[BEEF-vdW] SbRh3 (Pm-3m): near-Fermi-level density of states (DOS, window half-width ≈ 0.2 eV) = 0.577 states/eV per atom, avg. Fermi velocity v_F = 3.241 10⁵ m/s